{"compound": "CsK2TlCl4", "space_group": "P2/m", "method": "PET-OMat-S (machine-learned potential)", "E_f [eV atom⁻¹]": -1.86}
{"compound": "PbCd3Se2Te2", "space_group": "Amm2", "method": "rSCAN", "remark": "doubtful: it includes the strain energy of another functional's geometry", "E_f [eV atom⁻¹]": -0.56}
{"compound": "ordered Hf₀.₂₅Zr₀.₇₅NbN", "space_group": "I4mm, No. 107", "method": "r2SCAN+SOC", "E_f [eV atom⁻¹]": -1.25}
{"compound": "MgNiCuSn", "space_group": "F-43m", "method": "PET-OMat-S (machine-learned potential)", "E_f [eV atom⁻¹]": -0.17}
{"compound": "CrFePt₂Pd₂Cu₂", "space_group": "C222, No. 21", "method": "DFT-r2SCAN", "remark": "not the ground state", "E_f [eV atom⁻¹]": -0.23}
{"compound": "half-Heusler TiIrAs", "space_group": "F-43m", "method": "PET-OMAD-S+D3(BJ) (machine-learned potential)", "E_f [eV atom⁻¹]": -0.76}
{"compound": "Mg₂In", "space_group": "P6̄2m, No. 189", "method": "PBEsol+D3", "remark": "doubtful: it includes the strain energy of another functional's geometry", "E_f [eV atom⁻¹]": -0.16}
{"compound": "In₂GaSb₃", "space_group": "P3m1, No. 156", "method": "DFT-HSE06", "E_f [eV atom⁻¹]": -0.21}
{"compound": "BaPdO3", "space_group": "P6322", "method": "DFT (LDA)", "remark": "doubtful: it includes the strain energy of another functional's geometry", "E_f [eV atom⁻¹]": -1.72}
{"compound": "Mg₄Cu₄SnSb₃", "space_group": "P4̄3m, No. 215", "method": "PET-OMAD-S (machine-learned potential)", "E_f [eV atom⁻¹]": -0.27}
{"compound": "ordered In₀.₇₅Al₀.₂₅As₀.₇₅Sb₀.₂₅", "space_group": "R3m, No. 160", "method": "DFT-PBEsol", "E_f [eV atom⁻¹]": -0.17}
{"compound": "BeZn₂STe₂", "space_group": "P6₃mc, No. 186", "method": "MACE-MPA-0 (machine-learned potential)", "E_f [eV atom⁻¹]": -0.53}
{"compound": "TiPtS₂Se₂", "space_group": "P3̄m1, No. 164", "method": "DFT (LDA)", "E_f [eV atom⁻¹]": -0.85}
{"compound": "ordered ZnS₀.₆Se₀.₂Te₀.₂", "space_group": "Imm2, No. 44", "method": "DFT-PBEsol", "E_f [eV atom⁻¹]": -0.67}
{"compound": "Bi₂Sn₂O₇", "space_group": "C2/m, No. 12", "method": "PBEsol+D3", "remark": "doubtful: it includes the strain energy of another functional's geometry", "E_f [eV atom⁻¹]": -1.40}
{"compound": "Pt2AgCu", "space_group": "P4mm", "method": "r2SCAN-L", "E_f [eV atom⁻¹]": -0.04}
{"compound": "OsGaTl", "space_group": "I4mm, No. 107", "method": "PET-OMat-S (machine-learned potential)", "E_f [eV atom⁻¹]": 0.46}
{"compound": "Ni3Se4O2", "space_group": "R3", "method": "rVV10", "E_f [eV atom⁻¹]": -0.28}
{"compound": "MgPt₃S₈", "space_group": "R3̄m, No. 166", "method": "HSE06+D3(BJ)", "E_f [eV atom⁻¹]": -0.49}
{"compound": "NbOI₂", "space_group": "C2/m, No. 12", "method": "DFT-PBEsol", "remark": "doubtful: it includes the strain energy of another functional's geometry", "E_f [eV atom⁻¹]": -1.48}
{"compound": "In5N3Sb2", "space_group": "R-3m", "method": "DFT (LDA)", "remark": "doubtful: it includes the strain energy of another functional's geometry", "E_f [eV atom⁻¹]": 0.08}
{"compound": "Ni₄MgSb", "space_group": "C2/m, No. 12", "method": "DFT (LDA)", "E_f [eV atom⁻¹]": -0.08}
{"compound": "Mo4Pd", "space_group": "Fmmm", "method": "DFT-r2SCAN", "E_f [eV atom⁻¹]": 0.04}
{"compound": "NaBi₂", "space_group": "Fd3̄m, No. 227", "method": "DFT (LDA)", "remark": "doubtful", "E_f [eV atom⁻¹]": -0.12}